{"formula": "PdY4S2", "sg": "Cmcm", "xc": "HSE06", "electronic DOS in a window of about ±0.4 eV centered on the Fermi energy [states/eV per atom]": 0.477}
{"formula": "AgWSr2O6", "sg": "C2/m", "case": "neutral missing oxygen atom (v_{O}) (next to 1 W), simulation box of 30 atoms", "xc": "PBEsol", "electronic DOS in a window of about ±0.4 eV centered on the Fermi energy [states/eV per atom]": 0.129}
{"formula": "Al4ZnFe3", "sg": "P4/mmm", "xc": "BEEF-vdW", "remark": "doubtful", "electronic DOS in a window of about ±0.4 eV centered on the Fermi energy [states/eV per atom]": 0.877, "spin polarization ratio near the Fermi energy [%]": 6.85, "maximum spin magnetic moment on a single atom [μB]": 1.553}
{"formula": "Hf5Cu3", "sg": "P4/mmm", "case": "neutral N interstitial, 32-atom cell", "xc": "r2SCAN", "electronic DOS in a window of about ±0.4 eV centered on the Fermi energy [states/eV per atom]": 0.731}
{"formula": "V2ZnO4", "sg": "I41/amd", "xc": "HSEsol", "remark": "not the ground state; doubtful: the cells may be in different spin or electronic states, so their differences needn't come from the stated change", "electronic DOS in a window of about ±0.4 eV centered on the Fermi energy [states/eV per atom]": 0.018}
{"formula": "Au12Pd3V", "sg": "P4/mmm", "case": "substitutional copper on the palladium site (Cu_{Pd}) (site 2 of 2), 1 in every 6 substituted", "xc": "r2SCAN", "electronic DOS in a window of about ±0.4 eV centered on the Fermi energy [states/eV per atom]": 0.434, "spin polarization ratio near the Fermi energy [%]": 24.03, "cell spin magnetic moment [μB]": 6.249, "maximum spin magnetic moment on a single atom [μB]": 2.647}
{"formula": "In4AgNi", "sg": "P4/mmm", "xc": "PBEsol", "electronic DOS in a window of about ±0.4 eV centered on the Fermi energy [states/eV per atom]": 0.403}
{"formula": "NbIrCu4", "sg": "F-43m", "case": "Ru substituting for Cu, 1 in 16", "xc": "PBEsol", "electronic DOS in a window of about ±0.4 eV centered on the Fermi energy [states/eV per atom]": 0.469}
{"formula": "In5N2As3", "sg": "Imm2", "case": "P substituting for As (site 1 of 2), 1 in 9", "xc": "HSE06", "electronic DOS in a window of about ±0.4 eV centered on the Fermi energy [states/eV per atom]": 0.024}
{"formula": "Zn2CuAu", "sg": "Pmmn", "case": "substitutional cobalt on the copper site (Co_{Cu}), 1 in every 8 substituted", "xc": "r2SCAN", "electronic DOS in a window of about ±0.4 eV centered on the Fermi energy [states/eV per atom]": 0.265, "spin polarization ratio near the Fermi energy [%]": -4.40, "cell spin magnetic moment [μB]": 1.713, "maximum spin magnetic moment on a single atom [μB]": 1.764}
{"formula": "Rh3CoTiMg3", "sg": "I212121", "xc": "MVS", "electronic DOS in a window of about ±0.4 eV centered on the Fermi energy [states/eV per atom]": 0.608}
{"formula": "Mg5Pd6Sn", "sg": "P2/m", "case": "Zn substituting for Pd (next to 7 Mg, 6 Pd and 1 Sn), 1 in 12", "xc": "HISS", "electronic DOS in a window of about ±0.4 eV centered on the Fermi energy [states/eV per atom]": 0.278}